DFT results

* Cd3SbBr2Cl (space group Pm): PET-OMAD-S (machine-learned potential) E_form -0.61 eV atom⁻¹
* Mo2IrSi3 (space group No. 123), biaxially strained by +1% in the (110) plane: HSE03 (remark: without LO-TO splitting) highest-frequency Γ mode without LO–TO splitting 370 cm-1
* CdCu6In (space group P-6m2): r2SCAN-L E_form 0.03 eV atom⁻¹
* TeSe2 (space group No. 12), ε = +2% along [001], all other strain components zero: rVV10 strain energy per atom 2.817 meV atom⁻¹, σ (uniaxial, tension positive) 1.544 GPa